crystal & case & theory & remark & C-O distance in the transition state (breaking bond) [Å] & magnitude of the transition state's imaginary frequency (rigid slab) [cm-1] & net Bader charge on the adsorbate in the transition state [e] & zero-point correction to the forward barrier [eV] \\
\hline
the reaction COH* → OH* + C* on Mo(111) & - & rev-vdW-DF2 & - & 1.85 & 317 & -1.34 & -0.04 \\
the reaction COOH* → CO* + OH* on Si-terminated NbSi2(10-12) & - & rev-vdW-DF2 & the surface itself rearranges & 1.68 & 239 & -0.76 & -0.08 \\
the reaction HCOOH* → HCO* + OH* on Ru(0001) & - & rev-vdW-DF2 & - & 1.95 & 285 & -0.72 & -0.06 \\
surface reaction HCO_ads → CH_ads + O_ads on single-crystal Ni(111) & - & rev-vdW-DF2 & - & 1.78 & 532 & -0.92 & -0.04 \\
CH$_2$C(O)CHCCH* → CH$_2$CCHCCH* + O* on Al/Ir-terminated IrAl(110) & - & rev-vdW-DF2 & - & 2.08 & 366 & -1.94 & -0.09 \\
CH$_3$N(CH$_3$)CHCH(CH$_3$)O* → CH$_3$CHCHN(CH$_3$)CH$_3$* + O* on Ni/Si-terminated NiSi(111) & - & rev-vdW-DF2 & - & 1.84 & 508 & -1.44 & -0.08 \\
CHOH(ads) → CH(ads) + OH(ads) on mixed-terminated (Si/Ti) Ti$_5$Si$_3$(0001) & - & rev-vdW-DF2 & the program warned about an electronic state & 1.79 & 402 & -1.21 & -0.06 \\
breakup of surface-bound HCOOH into adsorbed HCO and OH fragments on the (111) face of rhodium already carrying 6.0 CO per square nanometer & 1.01 nm² of surface per periodic cell & rev-vdW-DF2 & the barrier may be too high, as the path starts above the reactants' lowest state & 2.03 & 255 & -0.45 & -0.10 \\
CH$_3$CCHC(CH$_3$)O* → CH$_3$CCHCCH$_3$* + O* on Al/Ni-terminated NiAl(110) & - & rev-vdW-DF2 & - & 1.98 & 343 & -2.38 & -0.05 \\
CH$_3$OH* → CH$_3$* + OH* on Ir(211) & - & rev-vdW-DF2 & - & 2.13 & 517 & -0.12 & -0.13 \\